triclinic Re<sub>2</sub>SSe<sub>3</sub> [P-1], Sb<sub>Se</sub> defect (site 2 of 3), 1 in 18 by r2SCAN+D3(BJ)-ATM → substitution energy E$_{sub}$ 1.9 eV
BaYIn$_2$ [P4/mmm], neutral In vacancy defect (Vac$_{In}$), 32-atom cell by DFT-PBEsol → density of states within about 0.4 eV of the Fermi energy 0.706 states/eV per atom
monoclinic InVO4 [C2/m] by WC → calculated maximum bandgap in the neighbourhood of the Fermi energy 3.027 eV, calculated HOMO-LUMO gap 3.027 eV
barium indate [Ima2], substitutional Ti on the In site (Ti$_{In}$) (4-fold site), 1 in 8 by DFT (r2SCAN) → a-axis length 16.88 Å, b 6.114 Å, unit-cell parameter c 5.974 Å, mean dopant–neighbour distance over the 4 closest atoms 1.832 Å, volume change per atom 0.225 %
MgCd$_2$ZnTe$_4$ [P-42m] by HSE03 → calculated electronic band gap 1.8 eV
palladium(II) selenide [P4$_2$/mmc], substitutional As on the Se site (As$_{Se}$), 12.5% As by DFT-PBEsol → density of states within about 0.4 eV of the Fermi energy 0.471 states/eV per atom
ScIr$_6$Si$_4$ [P-6m2], substitutional As on the Si site (As$_{Si}$) (6-fold site), 1 in 12 by DFT (r2SCAN) → substitution energy E$_{sub}$ 1.2 eV
NbPdGe [Pnma] by r2SCAN+SOC → mean atomic volume 16 Å³/atom
Ag$_3$Al(001) [C2/c], 4.7 Å film by DFT-PBEsol → WF 4.6 eV
Ta$_2$Co$_3$Si [P6$_3$/mmc] by DFT-PBEsol → density of states within about 0.4 eV of the Fermi energy 1.002 states/eV per atom
K$_2$Hf$_2$Br$_5$Cl [Amm2] by DFT (r2SCAN) → mean Br–neighbor distance (2 nearest neighbors) 2.772 Å
RbHgSbSe$_3$ [P2$_1$/c] by HISS → calculated direct gap E$_g$,dir 2.533 eV
Ag3PTe4 [Pmn21], (100) surface, 8.6 Å film by HSE03 → VBM depth below vacuum 4.8 eV
ZnHfN$_2$(11-20) [P3m1], 6.5 Å film by vdW-DF2 → VBM depth below vacuum 4.5 eV
TaNb$_2$CN$_2$ [P3m1] by r2SCAN+SOC → density of states within about 0.4 eV of the Fermi energy 0.299 states/eV per atom
Y$_3$Au$_7$Ga$_4$ [P-1], substitutional Si on the Ga site (Si$_{Ga}$) (5-fold site), 1 in 8 by hybrid DFT (HSE06) → substitution energy E$_{sub}$ 0.1 eV
CsSnSe$_3$ [P-1] by DFT (r2SCAN) → mean atomic volume 36 Å³/atom
ordered K$_{0.2}$Na$_{0.8}$I [Immm] by PET-OMat-S (machine-learned potential) → Hill-averaged shear modulus G$_H$ 7.46 GPa, isotropic Young's modulus in the Voigt–Reuss–Hill (VRH) scheme 18.91 GPa, Poisson's ratio from the Hill-averaged bulk and shear moduli 0.267, longitudinal sound speed in the polycrystalline material 2.620 km s⁻¹, polycrystalline shear wave velocity 1.478 km s⁻¹, Θ$_D$ (elastic) 146.6 K
HfSn$_2$S$_3$Se$_3$ [R3], neutral Hf vacancy defect (Vac$_{Hf}$), 36-atom cell by rVV10 (remark: doubtful: the moment doesn't fit the electron count, so bands are partly filled on this k-mesh) → total spin magnetic moment of the cell 2.962 Bohr magnetons, max. atomic spin moment m$_s$ 0.444 Bohr magnetons
CuAg$_3$Pb$_2$Te$_6$ [P1] by hybrid DFT (HSE06) (remark: doubtful: it includes the strain energy of another functional's geometry) → formation energy per atom -0.1 eV/atom
Sc$_6$RuGa$_2$(10-10) [P-62m], 19.8 Å film by BEEF-vdW (remark: doubtful: it includes the strain energy of another functional's geometry) → surface energy σ 1.3 J/m^2
Li$_2$MgIn(110) [Fm-3m], 9.4 Å film by hybrid DFT (HSE06) → calculated electronic band gap 0.0 eV
LaIrCoO6 [P312] by DFT-PBEsol → formation energy per atom -1.6 eV/atom
Pt$_3$TeS$_2$Se$_3$ [Cm], two-dimensional (2D) nanosheet, 3 layers by rVV10 (remark: doubtful) → VBM depth below vacuum 4.8 eV
TiIrPt(11-20) [P6$_3$/mmc], 8.7 Å film by optB88-vdW (remark: doubtful: it includes the strain energy of another functional's geometry) → surface energy σ 2.1 J/m^2
Sr$_2$ZnO$_2$I$_2$ [I4/mmm], two-dimensional (2D) nanosheet, 1 layer by r2SCAN+D3(BJ) → m$_e$* 0.43 m_e
CaZnO$_2$ [P3$_1$21], substitutional Ag on the Zn site (Ag$_{Zn}$), 1 in 9 by DFT (r2SCAN) → total spin magnetic moment of the cell 1 Bohr magnetons, max. atomic spin moment m$_s$ 0.275 Bohr magnetons
Co$_2$Ga$_2$Sn [P-3m1] by mBEEF → density of states within about 0.2 eV of the Fermi energy 0.701 states/eV per atom
Ta2Ru3Si2 [R3m], Pd substituting for Ru (site 1 of 3), 1 in 12 by DFT (r2SCAN) → a-axis length 4.230 Å, unit-cell parameter c 20.84 Å, mean dopant–neighbour distance over the 11 closest atoms 2.752 Å, volume change per atom 0.557 %
Ba2Cu4SnGe3 [P-4m2] by r2SCAN+SOC → density of states within about 0.4 eV of the Fermi energy 0.478 states/eV per atom
ScB4 [P4/mbm], (100) surface, 13.8 Å film by DFT-PBEsol → density of states within about 0.2 eV of the Fermi energy 0.191 states/eV per atom
Ra$_2$PbTeO$_6$ [Fm-3m] by hybrid DFT (HSE06) → calculated maximum bandgap in the neighbourhood of the Fermi energy 2.728 eV, calculated HOMO-LUMO gap 2.728 eV